Computed values

DFT (r2SCAN) gives Sn2PdBa (#63) a quadrupole coupling size (Pd) of 41.5 MHz and a highest NQR line (Pd) of 11.7 MHz. DFT (r2SCAN) predicts that Mn2EuGeN (#63) has a quadrupole coupling size (Mn) of 45.8 MHz, a highest NQR line (Mn) of 12.3 MHz, a field gradient Vzz (Ge) of -1.93 ×10²¹ V/m², a field gradient's asymmetry (Ge) of 0.60, a quadrupole coupling size (Ge) of 9.13 MHz and a highest NQR line (Ge) of 1.48 MHz.